formula  space group  method  remark  alloy formation enthalpy from the P-62m parent compounds Hf3Ru3Ge2Si and Zr3Ru3Ge2Si [meV/atom]
orthorhombic Ge2HfRu3SiZr2  Amm2, #38  r2SCAN  doubtful: the cell and its end members may not have kept one structure  0.195